Simulation summary

At the r²SCAN+rVV10 level, one Ne atom on free-standing monolayer h-BN with a divacancy (in its well within the opening) shows a pore widening as mean in-plane displacement of the nearest B atoms away from the guest of 0.00 angstrom.